ordered Ba0.5Sr0.5TiO3 in Pmm2
functional: DFT-r2SCAN
magnetic moment per atom: 0.00 μB per atom

BaSnF4 in P4/nmm
functional: rev-vdW-DF2, an upper bound
E_nonpolar − E_polar: 0.0 meV/atom
polarisation reversal barrier: 0.0 meV/atom

LiBeBN2 in Cm
functional: at 0 K, r²SCAN
largest linear electro-optic coefficient at constant strain: 5.40 pm/V
maximum clamped electro-optic figure of merit n³r: 45.8 pm/V
maximum clamped electro-optic figure of merit n³r/ε (ε along the field): 6.84 pm/V

HgIn3Sb3Te in R3m
functional: PBEsol, at 300 K with vibrations
mean atomic volume at room temperature from the PBEsol functional with lattice vibrations: 34.85 Å³/atom

Mg2ZnP2 (magnesium zinc phosphide) in P3m1
functional: DFT-HSE06
computed E_g (direct): 2.12 eV
ρ: 3.18 g/cm3
energy above the convex hull of competing phases: 12 meV/atom

TiSiSe4 in C2/m
functional: DFT-r2SCAN
high-frequency dielectric constant: 10.19

SnBrF in Pnma
functional: DD-RSH-CAM with spin-orbit coupling
computed minimum direct energy gap less the fundamental gap with the dielectric-dependent range-separated hybrid DD-RSH-CAM: 0.04 eV

KAcThTe4S2 in I4mm
functional: r²SCAN+rVV10
magnetic moment per atom: 0.00 μB per atom

half-Heusler CuCdSb
functional: r²SCAN+rVV10
magnetic moment per atom: 0.00 μB per atom

HgPtO2 in C2/m
functional: r²SCAN+D4
conduction-band density of states effective mass: 1.74 m_e
minimum energy separation to the next conduction band for states near the CBM: 2.76 eV
lightest principal electron mass: 0.78 m_e
electron effective mass in the heaviest direction: 1.47 m_e
vertical energy gap from the conduction band edge to the next band up: 3.02 eV
hole DOS mass: 6.29 m_e

Y3CuC4 (yttrium copper carbide) in Immm, wavelength: 633, thickness: 10
functional: DFT-PBE
minimum ħω_p over polarizations: 2.18 eV
energy of the lowest plasmon mode: 14.66 eV
transparency bandwidth above the lowest plasmon energy: 0.26 eV
R(633 nm): 42 %
−ε_1/ε_2 at 633 nm: 0.00
CIE 1976 lightness (L*): 68

Mg2RhSb (magnesium rhodium antimonide) in Fm-3m
functional: r²SCAN, for the best-conducting or the mean polarisation
lowest plasmon energy for the most conductive or the average polarisation: 15.04 eV